## Ni<sub>2</sub>Si (#62), freestanding 0.48-nm-diameter nanowire oriented along the [001] direction, 12 atoms per unit cell, composition Ni<sub>8</sub>Si<sub>4</sub>
r2SCAN meta-GGA results
share of the bulk's bonds lost in the ideal cut (bonds of up to 2.78 Å): 47 %
share of undercoordinated atoms in the ideal cut: 100 %

## loss of one H atom from adsorbed CH<sub>3</sub>C(CH<sub>2</sub>)CHC(CH<sub>2</sub>)CH<sub>2</sub> to the Ru(10-15) surface, leaving CH<sub>3</sub>C(CH)CHC(CH<sub>2</sub>)CH<sub>2</sub>* and H*
r2SCAN+rVV10//rev-vdW-DF2 results
remark: the same calculation in rev-vdW-DF2 missed its lab check
activation barrier from the adsorbed reactant: 0.81 eV

## zinc-blende CdS, H interstitial (H<sub>i</sub>)
r2SCAN meta-GGA results
Bader charge of the H atom (defect charge +1): 0.02 e
Bader charge of the H atom (defect charge -1): -0.50 e

## interstitial Ni impurity in carbon-doped silicon oxide (SiCOH) with 2 CH3 per 3 Si, total cell charge -1, mean over cells of the lowest-energy site
r2SCAN meta-GGA results
remark: the glass is a bond-switching model
Bader charge of Ni: 0.20 e
net spin moment: 1 μB

## cyclo[CH<sub>2</sub>CH<sub>2</sub>CHCHCH<sub>2</sub>CHCHCH]* + O* → cyclo[CH<sub>2</sub>CHCHCHCH<sub>2</sub>CHCHCH]* + OH* on Rh(111)
harmonic transition-state theory on RPBE//rev-vdW-DF2 results
remark: a lower path, on which other bonds change too, may exist
log10 of the forward rate constant in s⁻¹ (200 °C, per site at unit coverages): 0.0
log10 of the forward rate constant in s⁻¹ (300 °C, per site at unit coverages): 2.3
log10 of the forward rate constant in s⁻¹ (400 °C, per site at unit coverages): 3.9
log10 of the backward rate constant in s⁻¹ (300 °C, per site at unit coverages): 2.2

## loss of one H atom from adsorbed MoHCl<sub>4</sub> to the Mo(110) surface, leaving MoCl<sub>4</sub>* and H*
r2SCAN+rVV10//rev-vdW-DF2 results
remark: this method puts whole depositions too far uphill
reaction energy (each species adsorbed separately): -1.16 eV

## missing oxygen atom in the amorphous InGaZnO<sub>4</sub> network, simulation cell of 168 atoms, sample ID 2
HSE06 hybrid DFT results
remark: a learned potential made the glass; not checked against measurements; the RPA puts such levels lower in energy
transition level below conduction band (+2/0, between each charge's most stable site): -0.25 eV

## the reaction cyclo[C(CH2CH3)(Si)CHCHCHCH]* → (EtCp)* + Si* on Ni/Si-terminated NiSi(111)
rev-vdW-DF2 results
remark: not checked against measurements
reaction energy (each species adsorbed separately): -0.78 eV